Computed values

Q: What does rev-vdW-DF2 give for substitutional Mg at the Ni site 1.7 Å below the Ni/Si-terminated NiSi(111) surface (c > a > b cell setting, Mg does not stay on the site when relaxed) (remark: a host atom moved far off its site; metastable, as a structure with a displaced host atom lies lower)?
A: The height of Mg relative to the top atomic plane of the clean surface is -0.75 angstrom, the Mg off-centering distance is 1.14 angstrom, the distance between Mg and the closest Ni atom is 2.41 angstrom, the distance between Mg and the closest Si atom is 2.65 angstrom, the Bader charge of the magnesium atom is 1.48 e and the maximum host-atom displacement is 1.44 angstrom.